Simulation summary

[ωB97M-V/SMD//B3LYP-D4 with no outer waters] [Al(C₂H₆O₇P₂)(H₂O)₅]+ (solvent: water), octahedral, singlet, ligand bound by 1 phosphoryl O, protonated at alcohol O and phosphoryl O ×2; ligand, in any protonation state: 1-hydroxyethane-1,1-diphosphonate: Wiberg bond order from Al to the ligand's phosphoryl O = 0.48, lowest Wiberg bond order from Al to water = 0.34, highest Wiberg bond order from Al to water = 0.39